DFT results

Task: estimate the r2SCAN+D3(BJ) result for zinc silicon nitride [P6̄m2] (external pressure of 3 GPa).
Answer: cell volume per atom 11 A^3/atom